First-principles data

amorphous Ta2O5 with 4.7×10¹⁴ OH/cm², reaction Ru(acac)2(CO)2 → Ru(acac)(CO)2* + acac* (Ru(acac)2(CO)2 = bis(acetylacetonato)dicarbonylruthenium), 1.27 nm² supercell / ωB97M-V//r2SCAN+rVV10 (remark: not checked against measurements; one patch of a glass that a learned potential made; the slab has a lower form) / ΔEr for forming the adsorbed products from the non-interacting reactants, with the surface annealed -0.44 eV
β-Si3N4(0001) with 6.0 OH and 6.0 NH per nm², reaction Ru(PhEt)(Et-chd) → RuC8H12(H)* + C8H10* (addition of the surface's N-H to its Et-chd ligand and its Ru, with what it took from the surface in brackets, in which further bonds part too; Ru(PhEt)(Et-chd) = (1-ethyl-1,4-cyclohexadiene)(ethylbenzene)ruthenium), 1.50 nm² cell, gas at 10 Pa / transition-state theory on r2SCAN+rVV10 (remark: this method missed its lab check on sticking probabilities; a by-product's leaving isn't counted; a higher saddle may lie on the way; a lower path may exist; a spin crossing wasn't calculated; other bonds change too; the path runs on past a lower product; the product can fall back, so it assumes a further step that takes 1 s; the slab has a lower form; with estimated vibrations) / log10 of the site-normalised net rate (s⁻¹) at 150 °C, parallel reactions not considered -26.9 / log10 of the site-normalised net rate (s⁻¹) at 250 °C, parallel reactions not considered -24.8 / log10 of the site-normalised net rate (s⁻¹) at 350 °C, parallel reactions not considered -23.3 / log10 of the site-normalised net rate (s⁻¹) at 450 °C, parallel reactions not considered -22.2